We ran transition-state theory on rev-vdW-DF2//r2SCAN+rVV10 (no better than guessing on published processes) on the initial uptake of isopropoxodimethylaluminium after the inhibitor acetylacetone (enol) (100 Pa; a layer with a one-molecule gap in each cell wherever it stays) on bare Cu(111) as against amorphous SiO2 with 4.1 × 10¹⁴ OH/cm² (under 10 Pa of precursor) (remark: this method missed its lab check on sticking probabilities; first steps on ideal surfaces, not a film's selectivity; one patch of a glass that a learned potential made; the reference surface relaxed to a lower form; the slab has a lower form; this approach missed its lab check on selectivity; uptake on Cu(111) is rough; uptake on SiO2 may be too high) and found that its log10 of the Cu(111)/SiO2 uptake rate ratio at 150 °C is -0.4.